DFT results

r2SCAN+rVV10 with HSE06 band edges predicts that Ca₂Ga₂O₅(110) contacted by TaB₂(0001) (remark: this method failed a lab check: a barrier's change between two metals on one substrate) has an Ec − EF at the interface of 1.07 eV and an EF − Ev at the interface of 2.93 eV.
r2SCAN+rVV10 predicts that TaB(010) deposited on hexagonal GaN(10-10) has a closest atomic contact across the interface of 2.09 Å and an interface dipole potential step ΔV of 0.136 eV.
r2SCAN+rVV10 gives InN(10-10) deposited on Sm₂O₂S(0001) a W_sep of 1.36 J/m², a closest atomic contact across the interface of 2.21 Å and an interface dipole potential step ΔV of 0.814 eV.
r2SCAN+rVV10 gives ZnSiO₃(100) deposited on HfS₃(001) a W_sep of 0.484 J/m², a closest atomic contact across the interface of 2.47 Å and an interface dipole potential step ΔV of 1.04 eV.